compound	space group	system	functional	remark	result
Ti4W5	P-3m1	-	PET-OMat-S (machine-learned potential)	-	incompressibility 178 GPa
B19 PtNb	-	[010]–[001] shear strain: +5.4%	PBEsol+SOC	-	N(E) within ~0.2 eV of E_F 0.880 states/eV per atom; average v_F 3.800 10⁵ m/s
ordered AlP0.5As0.25Sb0.25	R3m	-	DFT-LDA	doubtful: it includes the strain energy of another functional's geometry	ΔH_f -0.41 eV per atom
ZrSn2S3Se3	P3m1	+0.75% uniaxial strain along [11-20]	rVV10	-	cell volume per atom 25.1 Å³/atom
Rh4VMg3	P4/mmm	-	r2SCAN+rVV10	-	cell volume per atom 14.1 Å³/atom
Al3ZnY3Si2	P-62m	-	HSE	-	computed band gap 0.00 eV
AlPd6Ta	P4/mmm	-	HSE	-	cell volume per atom 14.8 Å³/atom
ordered ZrS0.5Se1.5	P1	-	HSE06+D3(BJ)	-	computed band gap 1.11 eV
NaLiSn2Br6	R3	-	HISS+SOC	-	lowest zone-centre optic mode frequency (negative when imaginary) 34.73 1/cm
Y2Si2CN6	Immm	-	PBE0	-	computed band gap 2.25 eV
CdZn2Ge3As6	C2	-	r²SCAN	without LO-TO splitting	top zone-centre optical mode 279 1/cm
W3NbC4	P-6m2	-	r²SCAN	-	phonon contribution to the basal-plane electrical resistivity at room temperature 19.71 micro-ohm cm; ρ_c (phonon-limited, 300 K) 72.05 micro-ohm cm; e-ph coupling constant 0.349; electron mean free path λ (300 K) 7.685 nm
ordered Al0.75Ga0.25O	P1	+1.2% uniaxial strain parallel to [001]	r²SCAN	-	total energy per atom referenced to zero strain 0.910 meV per atom; longitudinal stress in uniaxial tension (+) or compression (−) 1.650 GPa
ZnAgNi2	Fm-3m	external pressure of 16 GPa	GGA-PBEsol	doubtful	average v_F 5.858 10⁵ m/s
CaMgGa2Al	F222	-	r²SCAN	-	cell length a 6.048 Å; b lattice parameter 6.051 Å; cell parameter along the c axis 11.39 Å; ρ_calc 3.679 g cm⁻³; average nearest-neighbour interatomic distance 2.711 Å; mean interatomic distance between magnesium and its 8 nearest neighbouring atoms 2.852 Å
LiKSe	P-6m2	-	optPBE-vdW	doubtful	hole effective mass (harmonic mean over directions) 1.001 m₀
SrN3F	P2_1/m	-	r²SCAN	-	lowest zone-centre optic mode frequency (negative when imaginary) 85.62 1/cm; average high-frequency dielectric constant 2.732; directionally averaged long-wavelength refractive index 1.653
Na2HgBr3Cl	Amm2	-	DFT-LDA	-	ΔH_f -1.42 eV per atom
paramontroseite VO2	-	[001]–[100] shear strain: +5.4%	HSE	-	maximum atom-resolved spin moment 0.889 Bohr magnetons; total energy per atom referenced to zero strain 4.613 meV per atom; τ 2.554 GPa
1T-PdSe2	-	-	DFT-LDA	-	N(E) within ~0.2 eV of E_F 0.411 states/eV per atom
Al4SrS7	C2/c	-	r²SCAN	doubtful	hole effective mass (harmonic mean over directions) 1.032 m₀
Al6Ga3ZrHf2	Fmmm	(001) plane strained biaxially by +0.8%	GGA-PBEsol	without LO-TO splitting	top zone-centre optical mode 326 1/cm
Cu2NiTi	P4/nmm	-	MACE-MPA-0 (machine-learned potential)	-	isotropic shear modulus μ (Hill approximation) 37.72 GPa; Hill Young's modulus E_H 104.1 GPa; elastic stiffness c11 164.0 GPa; elastic stiffness c12 154.9 GPa; elastic stiffness c13 107.1 GPa; elastic stiffness c33 241.4 GPa
V2SSe2Te	P3m1	-	r2SCAN+D3(BJ)	without LO-TO splitting	top zone-centre optical mode 342 1/cm